{"formula": "90.0° [110] (-1 1 0)/(0 0 -1) ATGB in RuAl (CsCl structure)", "xc": "LAK + Landauer transport", "remark": "the same calculation in r2SCAN missed its lab check on pure metals' clean boundaries; without spin, though a magnetic state lies lower", "specific resistance (resistance × area) [fΩ m²]": 2.00, "mean electron reflectance with the (-1 1 0) grain as the incident side [%]": 73.3, "mean electron reflectance with the (0 0 -1) grain as the incident side [%]": 71.2, "area-normalized Landauer conductance [×10¹⁵ S/m²]": 0.3606}
{"formula": "Rh/C/Rh sandwich with fcc (111) leads and an C coverage of 3.6 atoms/nm²", "case": "lower layer first, close-packed directions parallel, aligned electrodes", "xc": "LAK + Landauer transport", "remark": "the same calculation in r2SCAN missed its lab check on sharp joins of pure metals; an idealized interface", "specific resistance (resistance × area) [fΩ m²]": 0.127, "mean probability of electron backscattering at the interface [%]": 21.9, "area-normalized Landauer conductance [×10¹⁵ S/m²]": 1.731}
{"formula": "fcc Cu(111) / 4 atomic planes of fcc Al(111) / fcc Cu(111) junction", "case": "layers named in order from the bottom, domain matching 9:7:9 in surface cells, strain within 1%, close-packed rows offset in azimuth by 19° then 19° relative to the preceding layer, two leads crystallographically aligned", "xc": "PBEsol + Landauer transport", "remark": "the same calculation in r2SCAN missed its lab check on sharp joins of pure metals; an idealized interface", "specific resistance (resistance × area) [fΩ m²]": 0.183, "mean probability of electron backscattering at the interface [%]": 16.9, "area-normalized Landauer conductance [×10¹⁵ S/m²]": 0.9228}
{"formula": "the Σ9 (11 11 -1)/(-1-11)[1-10] asymmetric tilt grain boundary in fcc Al", "xc": "PBEsol + Landauer transport", "remark": "the same calculation in r2SCAN missed its lab check", "specific resistance (resistance × area) [fΩ m²]": 0.374, "mean electron reflectance with the (11 11 -1) grain as the incident side [%]": 35.0, "mean electron reflectance with the (-1-11) grain as the incident side [%]": 35.7, "area-normalized Landauer conductance [×10¹⁵ S/m²]": 0.9452}
{"formula": "δ-Ni2Si(010) / 4 atomic planes of hcp Ru(0001) / δ-Ni2Si(010) junction", "case": "bottom/middle/top, surface cell ratio 2:11:2, ε_max = 2.3%, in-plane rotation of close-packed rows between adjacent crystals 1° (lower interface), 1° (upper interface)", "xc": "PBEsol + Landauer transport", "remark": "the same calculation in r2SCAN missed its lab check on sharp joins of pure metals; an idealized interface", "specific resistance (resistance × area) [fΩ m²]": 2.26, "mean probability of electron backscattering at the interface [%]": 60.0, "area-normalized Landauer conductance [×10¹⁵ S/m²]": 0.2660}
{"formula": "hcp Ru(0001) / 15.9 O atoms per nm² / fcc Rh(111) junction", "case": "listed bottom to top, strain ≤ 0.3%, close-packed rows parallel", "xc": "PBEsol + Landauer transport", "remark": "the same calculation in r2SCAN missed its lab check on sharp joins of pure metals; an idealized interface", "specific resistance (resistance × area) [fΩ m²]": 0.707, "1 − T̄ for electrons incident from the lower Ru (T̄ = mean transmission probability) [%]": 52.3, "average electron reflection coefficient, incident from the top Rh [%]": 62.6, "area-normalized Landauer conductance [×10¹⁵ S/m²]": 0.8129}
{"formula": "asymmetric 48.2° grain boundary (5 -7 1)/(-1 -1 1) (Σ15) in fluorite NiSi2", "xc": "LAK + Landauer transport", "remark": "the same calculation in r2SCAN missed its lab check on pure metals' clean boundaries; a form of nearly equal energy has another resistance", "specific resistance (resistance × area) [fΩ m²]": 4.48, "mean electron reflectance with the (5 -7 1) grain as the incident side [%]": 70.0, "mean electron reflectance with the (-1 -1 1) grain as the incident side [%]": 71.4, "area-normalized Landauer conductance [×10¹⁵ S/m²]": 0.1577}
{"formula": "Σ17 (410)[001] symmetric tilt grain boundary in rock-salt HfN", "xc": "r2SCAN + Landauer transport", "remark": "this method missed its lab check on pure metals' clean boundaries; may not be converged", "specific resistance (resistance × area) [fΩ m²]": 1.61, "mean probability of electron backscattering at the interface [%]": 63.8, "area-normalized Landauer conductance [×10¹⁵ S/m²]": 0.3950}
{"formula": "Σ99 (771)[1-10] symmetric tilt grain boundary in fcc Cu", "xc": "LAK + Landauer transport", "remark": "the same calculation in r2SCAN missed its lab check; may depend on the cell's size", "specific resistance (resistance × area) [fΩ m²]": 0.0835, "mean probability of electron backscattering at the interface [%]": 8.88, "area-normalized Landauer conductance [×10¹⁵ S/m²]": 1.064}
{"formula": "fcc Au(111) / bcc Mo(110) junction", "case": "bottom-to-top order, commensurate at 14:15 surface unit cells, ≤1% strain, close-packed directions aligned", "xc": "LAK + Landauer transport", "remark": "the same calculation in r2SCAN missed its lab check; an idealized interface", "specific resistance (resistance × area) [fΩ m²]": 1.95, "1 − T̄ for electrons incident from the lower Au (T̄ = mean transmission probability) [%]": 60.8, "average electron reflection coefficient, incident from the top Mo [%]": 69.8, "area-normalized Landauer conductance [×10¹⁵ S/m²]": 0.3348}
{"formula": "the Σ35 (513)[11-2] symmetric tilt grain boundary in rock-salt TaC", "xc": "PBEsol + SOC + Landauer transport", "remark": "the same calculation in r2SCAN missed its lab check on pure metals' clean boundaries", "specific resistance (resistance × area) [fΩ m²]": 1.14, "mean probability of electron backscattering at the interface [%]": 55.0, "area-normalized Landauer conductance [×10¹⁵ S/m²]": 0.4835}
{"formula": "hcp Ru(0001) – CsCl-type RuAl(110) heterointerface", "case": "bottom-to-top order, commensurate at 10:5 surface unit cells, ≤2.5% strain, close-packed directions aligned", "xc": "LAK + Landauer transport", "remark": "the same calculation in r2SCAN missed its lab check on sharp joins of pure metals; an idealized interface", "specific resistance (resistance × area) [fΩ m²]": 1.20, "1 − T̄ for electrons incident from the lower Ru (T̄ = mean transmission probability) [%]": 68.4, "mean electron reflection probability, upper RuAl side [%]": 60.2, "area-normalized Landauer conductance [×10¹⁵ S/m²]": 0.5341}
{"formula": "metal-to-metal interface of bcc Mo(110) with an interfacial H dose of 7.1 × 10¹⁴ at/cm²", "case": "layers listed bottom to top, close-packed directions aligned", "xc": "r2SCAN + Landauer transport", "remark": "this method missed its lab check on sharp joins of pure metals; an idealized interface", "specific resistance (resistance × area) [fΩ m²]": 0.247, "mean probability of electron backscattering at the interface [%]": 22.2, "area-normalized Landauer conductance [×10¹⁵ S/m²]": 0.9006}
{"formula": "the Σ29 (520)[001] symmetric tilt grain boundary in fcc Au", "xc": "PBEsol + Landauer transport", "remark": "the same calculation in r2SCAN missed its lab check", "specific resistance (resistance × area) [fΩ m²]": 0.280, "mean probability of electron backscattering at the interface [%]": 20.0, "area-normalized Landauer conductance [×10¹⁵ S/m²]": 0.7139}
{"formula": "MnP-type NiSi(010) / 4 atomic planes of bcc Mo(110) / MnP-type NiSi(010) junction", "case": "bottom/middle/top, surface cell ratio 3:13:3, ε_max = 3.3%, in-plane rotation of close-packed rows between adjacent crystals 1° (lower interface), 1° (upper interface)", "xc": "LAK + Landauer transport", "remark": "the same calculation in r2SCAN missed its lab check on sharp joins of pure metals; an idealized interface; a lower structure may exist", "specific resistance (resistance × area) [fΩ m²]": 2.96, "mean probability of electron backscattering at the interface [%]": 63.1, "area-normalized Landauer conductance [×10¹⁵ S/m²]": 0.2131}
{"formula": "interface of fcc Cu(111) with overlying CsCl-type IrAl(110)", "case": "written bottom/top, 12:5 surface unit cells matched, mismatch strain up to 1.7%, each crystal twisted by 5° from the previous one (close-packed rows)", "xc": "r2SCAN + Landauer transport", "remark": "this method missed its lab check on sharp joins of pure metals; an idealized interface", "specific resistance (resistance × area) [fΩ m²]": 5.20, "1 − T̄ for electrons incident from the lower Cu (T̄ = mean transmission probability) [%]": 87.7, "mean electron reflection probability, upper IrAl side [%]": 55.2, "area-normalized Landauer conductance [×10¹⁵ S/m²]": 0.1375}
{"formula": "90.0° [110] (-1 1 0)/(0 0 -1) ATGB in NiAl (CsCl structure)", "xc": "PBEsol + Landauer transport", "remark": "the same calculation in r2SCAN missed its lab check on pure metals' clean boundaries; a form of nearly equal energy has another resistance", "specific resistance (resistance × area) [fΩ m²]": 0.733, "mean electron reflectance with the (-1 1 0) grain as the incident side [%]": 43.6, "mean electron reflectance with the (0 0 -1) grain as the incident side [%]": 41.5, "area-normalized Landauer conductance [×10¹⁵ S/m²]": 0.5803}
{"formula": "Ir/S/Ir sandwich with fcc (111) leads and an S coverage of 6.9 atoms/nm²", "case": "bottom to top, close-packed rows parallel, leads twinned", "xc": "PBEsol + Landauer transport", "remark": "the same calculation in r2SCAN missed its lab check on sharp joins of pure metals; an idealized interface", "specific resistance (resistance × area) [fΩ m²]": 0.643, "mean probability of electron backscattering at the interface [%]": 54.9, "area-normalized Landauer conductance [×10¹⁵ S/m²]": 0.8540}
{"formula": "Ir2Si-terminated MnP-type IrSi(101) / 7.3 F atoms per nm² / Ir2Si-terminated MnP-type IrSi(101) junction", "case": "bottom to top, close-packed rows parallel, leads twinned", "xc": "PBEsol + Landauer transport", "remark": "the same calculation in r2SCAN missed its lab check on sharp joins of pure metals; an idealized interface; may not be converged; a lower structure may exist", "specific resistance (resistance × area) [fΩ m²]": 8.79, "mean probability of electron backscattering at the interface [%]": 69.4, "area-normalized Landauer conductance [×10¹⁵ S/m²]": 0.07888}
{"formula": "bcc-W ATGB Σ3 (44-5)/(-2-27) (tilt axis [1-10])", "xc": "PBEsol + SOC + Landauer transport", "remark": "the same calculation in r2SCAN missed its lab check", "specific resistance (resistance × area) [fΩ m²]": 1.27, "mean electron reflectance with the (44-5) grain as the incident side [%]": 50.0, "mean electron reflectance with the (-2-27) grain as the incident side [%]": 50.8, "area-normalized Landauer conductance [×10¹⁵ S/m²]": 0.3957}
{"formula": "Σ39 (752)[-111] symmetric tilt grain boundary in bcc Nb", "xc": "PBEsol + Landauer transport", "remark": "the same calculation in r2SCAN missed its lab check", "specific resistance (resistance × area) [fΩ m²]": 0.558, "mean probability of electron backscattering at the interface [%]": 51.4, "area-normalized Landauer conductance [×10¹⁵ S/m²]": 0.9203}
{"formula": "the hcp Os(0001) / hcp Ru(0001) junction", "case": "listed from the bottom up, strained by up to 0.6%, close-packed rows parallel", "xc": "PBEsol + SOC + Landauer transport", "remark": "the same calculation in r2SCAN missed its lab check; an idealized interface", "specific resistance (resistance × area) [fΩ m²]": 0.0893, "1 − T̄ for electrons incident from the lower Os (T̄ = mean transmission probability) [%]": 4.81, "average electron reflection coefficient, incident from the top Ru [%]": 18.8, "area-normalized Landauer conductance [×10¹⁵ S/m²]": 1.323}
{"formula": "C54-TiSi2 grain boundary (asymmetric, (-1 -5 7)/(1 -7 5), 30° misorientation)", "case": "a shortest, c longest", "xc": "PBEsol + Landauer transport", "remark": "the same calculation in r2SCAN missed its lab check on pure metals' clean boundaries", "specific resistance (resistance × area) [fΩ m²]": 2.03, "mean probability of electron backscattering at the interface [%]": 55.3, "area-normalized Landauer conductance [×10¹⁵ S/m²]": 0.2728}
{"formula": "fcc Cu(111)/hcp Re(0001)/fcc Cu(111) junction with 4 atomic layers of Re", "case": "layers named in order from the bottom, domain matching 16:13:16 in surface cells, strain within 1.1%, close-packed rows offset in azimuth by 14° then 14° relative to the preceding layer, two leads crystallographically aligned", "xc": "LAK + Landauer transport", "remark": "the same calculation in r2SCAN missed its lab check on sharp joins of pure metals; an idealized interface", "specific resistance (resistance × area) [fΩ m²]": 2.63, "mean probability of electron backscattering at the interface [%]": 74.6, "area-normalized Landauer conductance [×10¹⁵ S/m²]": 0.2833}